First-principles data

[LDA] Al₅GaP₆ [C222]: volume = 20 Å³/atom
[SG4] ordered Cs₀.₅K₀.₅Br [R-3m], at 3 GPa: volume = 35 Å³/atom